Computed values

Formula	Case	Theory	Remark	Initial-state chemical shift of the O 1s binding energy from its mean in the defect-free film [eV]	O 1s binding energy shift in the initial-state approximation, relative to the same atom without the defect [eV]
amorphous InGaZnO<sub>4</sub> (a-InGaZnO<sub>4</sub>)	O atom (bonded to 1 In and 2 Ga; to 1 In, 2 Ga and 1 Zn without the defect; 3.97 Å from the defect) at interstitial H (charge -1; as a hydroxyl; nearest metals Ga at 2.2 Å, Zn at 2.4 Å, Ga at 2.4 Å, In at 2.9 Å and Ga at 3.0 Å)	r2SCAN	not checked against measurements; a learned potential made the glass; metals trap two of the electrons, and in HSE06 such forms are almost never as stable as charge +1; includes a lasting rearrangement of the glass; without the cell's charged background, about 0.2 eV higher per unit of positive charge; with the core hole its sign may differ	-0.13	-0.53